{"formula": "non-crystalline Al2O3 with 7.2 surface OH groups per square nanometer", "case": "reaction O-H* + MoCp2H2 → O-MoH2(C5H5)* + CpH (MoCp2H2 = bis(cyclopentadienyl)dihydridomolybdenum) at a full inhibitor layer of (dimethylamino)trimethylsilane (bound by SiMe3(NMe2) + H* → SiC3H9* + C2H7N; 2.7 per nm²), 1.11 nm² periodic slab, gas held at 10 Pa", "xc": "transition-state theory on optB88-vdW//r2SCAN+rVV10", "remark": "not checked against measurements; from a constrained structure, not a true saddle; one patch of a glass that a learned potential made; the slab has a lower form; with estimated vibrations", "log10(k/s⁻¹) from the adsorbed state at 250 °C": -28.4}
{"formula": "methylated a-SiO2 slab modeling SiOCH, bearing 2.8 Si-CH3 groups and 1.4 OH groups per nm²", "case": "reaction Mo(PhEt)2 → Mo(PhEt)* + PhEt (Mo(PhEt)2 = bis(ethylbenzene)molybdenum), 1.45 nm² periodic slab, gas held at 10 Pa", "xc": "transition-state theory on optB88-vdW//r2SCAN+rVV10", "remark": "r2SCAN+rVV10 missed its lab check on sticking probabilities; a higher saddle may lie on the way; a lower path may exist; an approximate top, which may be no true saddle; one patch of a glass that a learned potential made; the saddle covers only part of the step; the saddle may be that of another motion; the slab may have a lower form; with estimated vibrations", "log10(k/s⁻¹) from the adsorbed state at 250 °C": -8.3}
{"formula": "bare W(110)", "case": "reaction Hacac → acac* + H* (by O-H scission; Hacac = acetylacetone (enol)), 1.13 nm² cell, gas at 10 Pa", "xc": "transition-state theory on optB88-vdW//r2SCAN+rVV10", "remark": "r2SCAN+rVV10 missed its lab check on sticking probabilities; with estimated vibrations", "log10(k/s⁻¹) from the adsorbed state at 250 °C": 6.5}
{"formula": "NH2/NH-terminated amorphous Si3N4 (4.3 NH2/nm², 4.3 NH/nm²)", "case": "reaction N-H* + Ru(PhEt)(Et-chd) → N-Ru(Et-chd)(PhEt·H)* (Ru(PhEt)(Et-chd) = (1-ethyl-1,4-cyclohexadiene)(ethylbenzene)ruthenium) at a full inhibitor layer of acetic acid (bound by AcOH + NH2* → C2H3O2* + NH3; 4.3 per nm²), less one molecule per cell,, 1.16 nm² periodic slab, gas held at 10 Pa", "xc": "transition-state theory on rev-vdW-DF2//r2SCAN+rVV10", "remark": "not checked against measurements; a spectator ligand has slipped on or left its metal; an unconfirmed saddle; crowded by its periodic images; its edge-sharing tetrahedra may be unusually reactive; one patch of a glass that a learned potential made; the slab has a lower form; with estimated vibrations", "log10(k/s⁻¹) from the adsorbed state at 250 °C": -12.3}
{"formula": "non-crystalline HfO2 with 6.7 surface OH groups per square nanometer", "case": "reaction SiMe3(OMe) → SiMe3* + OMe* (with further changes of bonds; SiMe3(OMe) = methoxytrimethylsilane), 1.19 nm² periodic slab, gas held at 10 Pa", "xc": "transition-state theory on rev-vdW-DF2//r2SCAN+rVV10", "remark": "this method missed its lab check on sticking probabilities; a lower path may exist; one patch of a glass that a learned potential made; with estimated vibrations", "log10(k/s⁻¹) from the adsorbed state at 250 °C": -1.5}
{"formula": "amorphous TiO2 with 4.1 OH per nm²", "case": "reaction O-H* + HfCpCl3 → O-HfCl3* + CpH (HfCpCl3 = trichloro(cyclopentadienyl)hafnium), 1.46 nm² cell, gas at 10 Pa", "xc": "transition-state theory on rev-vdW-DF2//r2SCAN+rVV10", "remark": "this method missed its lab check on sticking probabilities; one patch of a glass that a learned potential made; with estimated vibrations", "log10(k/s⁻¹) from the adsorbed state at 250 °C": 3.5}
{"formula": "bare Ru(0001)", "case": "reaction HfI4 → HfI3* + I* at a full inhibitor layer of butylphosphonic acid (bound by BuPO3H2 → PC4H10O3* + ½ H2; 5.7 per nm²), 1.57 nm² cell, gas at 10 Pa", "xc": "transition-state theory on optB88-vdW//r2SCAN+rVV10", "remark": "not checked against measurements; from a constrained structure, not a true saddle; the inhibitors move aside, over an unknown barrier; the reference layer relaxed to a lower form; with estimated vibrations", "log10(k/s⁻¹) from the adsorbed state at 250 °C": -54.7}
{"formula": "pristine TiN(100)", "case": "reaction RuO4 → RuO3* + O* at a full inhibitor layer of butanethiol (bound by BuSH → C4H9S* + ½ H2; 5.6 per nm²), 1.78 nm² periodic slab, gas held at 10 Pa", "xc": "transition-state theory on optB88-vdW//r2SCAN+rVV10", "remark": "not checked against measurements; a surface atom is drawn up, over an unknown barrier; from a constrained structure, not a true saddle; other bonds change too; the inhibitors move aside, over an unknown barrier; the reference layer relaxed to a lower form; the top may be a constrained point on the way into the layer; with estimated vibrations", "log10(k/s⁻¹) from the adsorbed state at 250 °C": -2.5}